{"compound": "hexagonal Pd7Pt2(10-10)", "space_group": "P-62m, hexagonal", "system": "19.7 Å thin film", "method": "PET-OMAD-S (machine-learned potential)", "γ_surf [J/m²]": 1.60}
{"compound": "BaCu2Al", "space_group": "Pmmn", "system": "(010) surface, 6.9 Å film", "method": "GGA-PBEsol", "γ_surf [J/m²]": 1.00}
{"compound": "YScCS", "space_group": "R3m", "system": "(11-20) surface, 5.3 Å film", "method": "r²SCAN", "γ_surf [J/m²]": 1.89}
{"compound": "monoclinic Ga4Mg2Ca3", "space_group": "C2/m, monoclinic", "system": "neutral missing Ca atom (v_Ca) (11-fold site), 27-atom host supercell, chemical potentials taken from the elemental phases", "method": "HSE", "remark": "doubtful: it includes the strain energy of another functional's geometry", "formation enthalpy [eV]": 1.68}
{"compound": "alpha-V2Zn3O8", "system": "Zn-site Te (Te_Zn) (site 1 of 2), 1 out of 6", "method": "r²SCAN", "total spin moment ms of the cell [μB]": 2, "largest local magnetic moment (spin contribution) [μB]": 0.765}
{"compound": "CsLi2Sb", "space_group": "Pmmn", "system": "(100) surface, 14.3 Å film", "method": "HISS+SOC", "calculated Eg^dir [eV]": 1.762}
{"compound": "monoclinic CrTi2HfC4", "space_group": "C2/m, monoclinic", "method": "r²SCAN", "N(E) within ~0.2 eV of EF [states/eV per atom]": 0.279, "DOS spin polarization near EF [%]": 53.50, "largest local magnetic moment (spin contribution) [μB]": 1.986}
{"compound": "orthorhombic PtIr5Sc6(010)", "space_group": "Cmmm, orthorhombic", "system": "13.3 Å thin film", "method": "r2SCAN+SOC", "calculated energy band gap [eV]": 0.00}
{"compound": "monoclinic MnCs2Cl4", "space_group": "C2/m, monoclinic", "system": "neutral interstitial O atom (O_i), supercell size: 28 atoms", "method": "r²SCAN", "calculated maximum gap around the Fermi energy [eV]": 2.417, "calculated energy gap between occupied and unoccupied states [eV]": 2.417}
{"compound": "hexagonal PdIrMg4Ge2", "space_group": "P-6m2, hexagonal", "system": "neutral missing Mg atom (v_Mg) (next to 3 Ge, 1 Ir, 4 Mg and 3 Pd), 32-atom host supercell, chemical potentials taken from the elemental phases", "method": "GGA-PBEsol", "formation enthalpy [eV]": 0.70}
{"compound": "tetragonal Ga2GeSe(110)", "space_group": "I-42d, tetragonal", "system": "8.1 Å thin film", "method": "r²SCAN", "electron affinity (EA) [eV]": 3.91}
{"compound": "rhombohedral Bi3GaAg3S8", "space_group": "R-3m, rhombohedral", "system": "neutral interstitial O atom (O_i), supercell size: 30 atoms", "method": "SCAN+rVV10", "N(E) within ~0.4 eV of EF [states/eV per atom]": 0.272}